Simulation summary

We ran DFT (r2SCAN) on CsNaAc2O4 [Cmcm] and found that its m*_h,a is 2.8 m₀, its c-axis hole effective mass is 5.2 m₀ and its hole effective mass along the b axis is 5.8 m₀. We ran DFT (r2SCAN) on La2SiO4Te [Pbcm] and found that its hole effective mass along the b axis is 0.37 m₀, its m*_h,a is 4.9 m₀ and its c-axis hole effective mass is 6.0 m₀. When AgCdRhCl6 [P-31c] is calculated with DFT (r2SCAN), the effective hole mass parallel to the ab plane is 2.8 m₀ and the c-axis hole effective mass is 1.7 m₀. We ran r2SCAN+rVV10 on Ca2ZnBi2 [Cmc2_1] and found that its c-axis hole effective mass is 0.12 m₀, its hole effective mass along the b axis is 0.33 m₀ and its m*_h,a is 0.64 m₀. We ran DFT (r2SCAN) on Li3Y2MnS6 [P-1] and found that its m*_h (11° off [1−11]) is 0.60 m₀, its effective mass of holes at 19° to the b-axis is 3.5 m₀ and its m*_h (11° off [10−1]) is 5.0 m₀. When SrCa2RhO6 [P2_1/c] is calculated with DFT (r2SCAN), the hole effective mass at 13° from the c axis is 9.4 m₀, the hole effective mass along the b axis is 20 m₀ and the valence-band hole effective mass at an angle of 13° to the reciprocal axis a* is 50 m₀. We ran r2SCAN+rVV10 on KCu2AsBr6 [R-3] and found that its effective hole mass parallel to the ab plane is 3.8 m₀. We ran r2SCAN+rVV10 on Ac4SeS5 [Immm] and found that its c-axis hole effective mass is 0.67 m₀, its m*_h,a is 3.3 m₀ and its hole effective mass along the b axis is 13 m₀. When K2Tl3AgBr6 [C2/m] is calculated with r2SCAN+rVV10, the effective mass of holes in the [101] direction is 0.83 m₀, the hole effective mass along the b axis is 7.2 m₀ and the m*_h (2° off [10−1]) is 28 m₀. When Cs3YSb2 [Ibam] is calculated with r2SCAN+rVV10, the c-axis hole effective mass is 0.45 m₀, the m*_h,a is 0.59 m₀ and the hole effective mass along the b axis is 6.7 m₀. We ran r2SCAN+rVV10 on Rb2Na3CuAs2 [P6_3/mmc] and found that its effective hole mass parallel to the ab plane is 3.0 m₀ and its c-axis hole effective mass is 1.4 m₀. We ran r2SCAN+U on KNa2CrF6 [P2_1/c] and found that its effective hole mass along a direction 3° from the a axis is 19 m₀. We ran DFT (r2SCAN) on YAs2O4Cl [P42_12] and found that its effective hole mass parallel to the ab plane is 2.5 m₀ and its c-axis hole effective mass is 3.4 m₀. When RbKAuAs [Ama2] is calculated with r2SCAN+rVV10, the hole effective mass along the b axis is 1.6 m₀, the m*_h,a is 3.3 m₀ and the c-axis hole effective mass is 4.3 m₀. We ran r2SCAN+rVV10 on ZnMn2O8 [P-3] and found that its effective hole mass parallel to the ab plane is 2.6 m₀ and its c-axis hole effective mass is 31 m₀. We ran r2SCAN+rVV10 on C13H17NO2S [P-1] and found that its m*_h (23° off [111]) is 9.5 m₀ and its m*_h (11° off [1−11]) is 42 m₀. When Na3PuV2Se6 [C2/m] is calculated with DFT (r2SCAN), the hole effective mass along the b axis is 2.7 m₀, the valence-band hole effective mass at an angle of 14° to the reciprocal axis a* is 3.3 m₀ and the hole effective mass at 14° from the c axis is 9.2 m₀. When Na3Tb2SbTe6 [C2/m] is calculated with r2SCAN+rVV10, the effective hole mass along a direction 7° from the a axis is 0.61 m₀, the hole effective mass along the b axis is 0.92 m₀ and the effective mass of holes at 7° to the ab-plane normal is 3.1 m₀. We ran DFT (r2SCAN) on Cu2ZrTeS2 [C2/m] and found that its hole effective mass along the b axis is 0.11 m₀, its hole effective mass at 5° from the c axis is 0.57 m₀ and its valence-band hole effective mass at an angle of 5° to the reciprocal axis a* is 3.8 m₀. We ran DFT (r2SCAN) on NaTl2Rh3F12 [R-3m] and found that its effective hole mass parallel to the ab plane is 6.3 m₀ and its c-axis hole effective mass is 23 m₀. We ran DFT (r2SCAN) on AgBiOSe [Pca2_1] and found that its m*_h,a is 0.36 m₀, its c-axis hole effective mass is 1.1 m₀ and its hole effective mass along the b axis is 1.3 m₀. When SrLa3VO8 [Cmcm] is calculated with DFT (r2SCAN), the m*_h,a is 1.0 m₀ and the c-axis hole effective mass is 6.8 m₀. When Sr3In2O5F2 [I4/mmm] is calculated with DFT (r2SCAN), the effective hole mass parallel to the ab plane is 0.53 m₀. When CaThSi2O7 [C2] is calculated with DFT (r2SCAN), the hole effective mass along the b axis is 3.3 m₀, the effective mass of holes at 8° to the ab-plane normal is 4.8 m₀ and the effective hole mass along a direction 8° from the a axis is 5.9 m₀.